Y5CS5 in C2/m, (100) surface, 17.2 Å thick layer
functional: DFT (PBEsol)
work function Φ: 3.45 eV

CsK2AsO4 in I-42m, (100) surface, 9.6 Å thick layer
functional: HSE03
remark: doubtful: it includes the strain energy of another functional's geometry
γ_surf: 0.35 J/m^2

CsLiHgSe2 in I-4m2, Mg atom occupying a Li lattice site (Mg_Li), 1 of 5 replaced
functional: SOGGA
theoretical largest energy gap near the Fermi level: 0.854 eV
theoretical E_gap (HOMO-LUMO): 0.000 eV

WIrRh2 in Amm2, Nb substituting for W (site 2 of 2), 1 in 8
functional: hybrid DFT (HSE06)
DOS near E_F (about ±0.4 eV): 0.482 states/eV per atom

Hg2Zn2Se3Te in P-4m2, Fe atom occupying a Zn lattice site (Fe_Zn), 1 of 8 replaced
functional: r²SCAN+rVV10
total spin magnetic moment of the cell: 4.074 μB
maximum site-projected spin moment: 3.498 μB

Mn3Si4 in I4/mmm, Ge atom occupying a Si lattice site (Ge_Si) (next to 8 Mn and 6 Si), 1 of 20 replaced
functional: DFT (r2SCAN)
remark: doubtful: the cells may be in different spin or electronic states, so their differences needn't come from the stated change
energy of substitution: 0.95 eV

PdNiP in P4/nmm
functional: MACE-MPA-0 (machine-learned potential)
wavenumber of the lowest-lying optical phonon at the Brillouin zone centre (negative if imaginary): 67.07 cm⁻¹

PtCu4 in I4/m
functional: DFT (PBEsol)
remark: without LO-TO splitting
highest-frequency Γ mode without LO–TO splitting: 228 cm⁻¹

Ag2Cu2TeO6 in C2/m, (010) surface, 8.8 Å thick layer
functional: DFT (r2SCAN)
remark: not the ground state
γ_surf: 0.98 J/m^2

AgZn2AlS4 in I-42m, Au atom occupying a Zn lattice site (Au_Zn), 1 of 8 replaced
functional: HSE12s
theoretical largest energy gap near the Fermi level: 2.233 eV
theoretical E_gap (HOMO-LUMO): 0.536 eV
total spin magnetic moment of the cell: 1 μB
maximum site-projected spin moment: 0.288 μB

alpha′-Ag3In in Pm-3m
functional: WC
DOS near E_F (about ±0.4 eV): 0.292 states/eV per atom

RbLi2F3 in I4/mmm, neutral F vacancy (4-fold site), 30-atom cell
functional: hybrid DFT (HSE06)
theoretical largest energy gap near the Fermi level: 6.654 eV
theoretical E_gap (HOMO-LUMO): 1.700 eV
total spin magnetic moment of the cell: 1 μB
maximum site-projected spin moment: 0.014 μB

InGaAl3As5 in Cm, (010) surface, 4.1 Å thick layer
functional: DFT (r2SCAN)
CBM depth below vacuum: 3.56 eV

Ti6Co7Al16 in Fm-3m, Ru substituting for Co (site 1 of 2), 1 in 7
functional: DFT (PBEsol)
a: 11.72 Å
⟨d⟩ from the doped site to its 8 NNs: 2.460 Å
per-atom volume change ΔV/V_0: 1.530 %

AgCu9 in Cmmm
functional: DFT (PBEsol)
formation energy per atom: 0.04 eV per atom

CaMgGe in Pnma, (001) surface, 8.3 Å thick layer
functional: DFT (r2SCAN)
ionisation energy: 2.62 eV

Na2CdGeO4 in I-4, (100) surface, 5.1 Å film
functional: DFT (PBEsol)
theoretical minimum direct band gap: 1.961 eV

La3Sc2Ge3 in P6_3/mcm
functional: DFT (r2SCAN)
a: 8.725 Å
c: 6.348 Å

TiClI2 in Ama2, Hf atom occupying a Ti lattice site (Hf_Ti), 1 of 8 replaced
functional: DFT (r2SCAN)
remark: doubtful
total spin magnetic moment of the cell: 5.999 μB

ordered Ta0.25Nb0.75W in Pmmm, Mo atom occupying a W lattice site (Mo_W) (next to 8 Nb), Mo doping level: 25%
functional: DFT (r2SCAN)
a: 3.225 Å
cell parameter along the b axis: 4.560 Å
c: 9.121 Å
⟨d⟩ from the doped site to its 8 NNs: 2.791 Å
per-atom volume change ΔV/V_0: -0.188 %

BaAg2GeS4 in I-42m
functional: revTPSS
remark: doubtful: it includes the strain energy of another functional's geometry
formation energy per atom: -0.76 eV per atom

ScTlGeCl6 in P312
functional: PET-OMat-S (machine-learned potential)
mean atomic volume: 31.4 Å^3/atom

MnCo3 in R-3m, (0001) surface, 3.9 Å film
functional: DFT (r2SCAN)
remark: doubtful: it includes the strain energy of another functional's geometry
γ_surf: 1.67 J/m^2

Cu6InSi in Pmm2, neutral missing In atom (v_In), supercell of 32 atoms
functional: DFT (r2SCAN)
average displacement of first-nearest-neighbor atoms away from the defect site: -0.089 Å
largest host-atom relaxation distance: 0.179 Å

SrCoAsO6 in P312, (11-20) surface, 7.3 Å thick layer
functional: DFT (PBEsol)
CBM depth below vacuum: 6.40 eV

TiNb4C4 in I4/m, (001) surface, 4.4 Å thick layer
functional: DFT (r2SCAN)
γ_surf: 1.96 J/m^2

Si7C in I-42m, (100) surface, 7.8 Å thick layer
functional: DFT (r2SCAN)
γ_surf: 1.87 J/m^2

Sc2ZrCo3 in P4/mmm
functional: DFT (r2SCAN)
formation energy per atom: -0.36 eV per atom

MgHgZn2Te2Se2 in P1
functional: DFT (PBEsol)
formation energy per atom: -0.55 eV per atom

Sc5In2Al in I4/mmm, (100) surface, 8.9 Å film
functional: HISS
DOS near E_F (about ±0.2 eV): 0.774 states/eV per atom

Li2SrSiO4 in I-42m, neutral missing Li atom (v_Li), supercell of 32 atoms
functional: DFT (PBEsol)
total spin magnetic moment of the cell: 0.987 μB
maximum site-projected spin moment: 0.090 μB

Pd4Cu3InSn in Cm
functional: r²SCAN+rVV10
DOS near E_F (about ±0.4 eV): 0.323 states/eV per atom